First-principles data

tetragonal Ba3Ru2O7 in No. 139, chlorine on the oxygen site (site 2 of 3), 3.57% Cl doping by r²SCAN → density of states N(E) averaged over approximately E_F ± 0.4 eV 0.310 states/eV per atom, spin polarisation near the Fermi level -69.77 %, net spin magnetic moment per cell 16.08 μB, largest local magnetic moment (spin contribution) 1.355 μB
Mn2Au9Ag in P4/mmm, Pd substituting for Au (site 4 of 4), 1 in 18 by r²SCAN (remark: not the ground state) → density of states N(E) averaged over approximately E_F ± 0.4 eV 0.342 states/eV per atom, spin polarisation near the Fermi level -21.00 %, net spin magnetic moment per cell 18.87 μB, largest local magnetic moment (spin contribution) 4.490 μB
tetragonal Nb3MoAl4 in No. 107 by r2SCAN+SOC → density of states N(E) averaged over approximately E_F ± 0.4 eV 0.651 states/eV per atom, mixing enthalpy with respect to P4/nmm MoAl and P4/nmm NbAl 6.771 meV/atom
AuCu2Sn3 in R-3 by HSEsol → density of states N(E) averaged over approximately E_F ± 0.4 eV 0.278 states/eV per atom
AuIn2 in Fm-3m by v2-sregTM → density of states N(E) averaged over approximately E_F ± 0.4 eV 0.322 states/eV per atom
cubic Sc6In2N in No. 225, neutral native indium interstitial, simulation box of 36 atoms by PBEsol → density of states N(E) averaged over approximately E_F ± 0.4 eV 0.879 states/eV per atom
trigonal In3Au3PdSn2 in No. 156, neutral indium-site vacancy (6-fold site), simulation box of 36 atoms by r2SCAN+SOC → density of states N(E) averaged over approximately E_F ± 0.4 eV 0.359 states/eV per atom
triclinic ordered Ge0.4Si0.6C in No. 1 by r2SCAN+SOC → density of states N(E) averaged over approximately E_F ± 0.4 eV 0.115 states/eV per atom
ScRuNiSi2 in I-4m2, neutral Ni vacancy, 25-atom cell by r²SCAN → density of states N(E) averaged over approximately E_F ± 0.4 eV 0.485 states/eV per atom
tetragonal Ta2Se in No. 129 by HISS → density of states N(E) averaged over approximately E_F ± 0.4 eV 0.487 states/eV per atom
NbCo5 in F-43m by HSE12s → density of states N(E) averaged over approximately E_F ± 0.4 eV 0.545 states/eV per atom, spin polarisation near the Fermi level -42.02 %, largest local magnetic moment (spin contribution) 2.010 μB
tetragonal BaNb4O6 in No. 123, hydrogen on the oxygen site (6-fold site), on 1 of 24 sublattice sites by PBEsol → density of states N(E) averaged over approximately E_F ± 0.4 eV 0.258 states/eV per atom
tetragonal TiAu2 in No. 139, platinum on the titanium site, on 1 of 9 sublattice sites by OFR2 → density of states N(E) averaged over approximately E_F ± 0.4 eV 0.656 states/eV per atom, spin polarisation near the Fermi level 19.27 %, net spin magnetic moment per cell 2.913 μB, largest local magnetic moment (spin contribution) 0.497 μB
tetragonal CuMn4GaSe8 in No. 119, neutral selenium-site vacancy (next to 1 Cu and 3 Mn), simulation box of 28 atoms by PBEsol → density of states N(E) averaged over approximately E_F ± 0.4 eV 0.621 states/eV per atom, spin polarisation near the Fermi level -15.84 %, net spin magnetic moment per cell 27.88 μB, largest local magnetic moment (spin contribution) 3.691 μB
tetragonal Ta2NbO6 in No. 136, neutral niobium-site vacancy, simulation box of 36 atoms by HSE06 → density of states N(E) averaged over approximately E_F ± 0.4 eV 0.137 states/eV per atom
orthorhombic Ti5Ta5Si6 in No. 38, neutral tantalum-site vacancy (next to 5 Si, 4 Ta and 6 Ti), simulation box of 32 atoms by r2SCAN+SOC → density of states N(E) averaged over approximately E_F ± 0.4 eV 0.628 states/eV per atom
hexagonal Au2InGa2 in No. 194 by r²SCAN → density of states N(E) averaged over approximately E_F ± 0.4 eV 0.310 states/eV per atom
tetragonal La2Ir3AgSb4 in No. 115 by r²SCAN → density of states N(E) averaged over approximately E_F ± 0.4 eV 0.449 states/eV per atom
orthorhombic Y2Cu3InGa4 in No. 21, tin on the gallium site (site 1 of 3), on 1 of 12 sublattice sites by BEEF-vdW → density of states N(E) averaged over approximately E_F ± 0.4 eV 0.357 states/eV per atom
tetragonal ScPd14Zn in No. 123, gold on the palladium site (site 2 of 5), 7.14% Au doping by WC → density of states N(E) averaged over approximately E_F ± 0.4 eV 1.004 states/eV per atom
orthorhombic molybdenum diphosphide in No. 36, indium on the molybdenum site, on 1 of 12 sublattice sites by HSE06 → density of states N(E) averaged over approximately E_F ± 0.4 eV 0.150 states/eV per atom
rhombohedral AgIn3Sn2S8 in No. 160, phosphorus on the tin site (6-fold site), on 1 of 4 sublattice sites by HSE06 → density of states N(E) averaged over approximately E_F ± 0.4 eV 0.087 states/eV per atom
rhombohedral Hf2Cr3Al in No. 166, germanium on the aluminum site, on 1 of 4 sublattice sites by HSE06 → density of states N(E) averaged over approximately E_F ± 0.4 eV 0.715 states/eV per atom
monoclinic NbW4S10 in No. 8 by HSE06+D3(BJ) → density of states N(E) averaged over approximately E_F ± 0.4 eV 0.175 states/eV per atom